crystal & symmetry & theory & bulk modulus [GPa] \\
\hline
FeSi17N24 & Pm & r2SCAN & 245 \\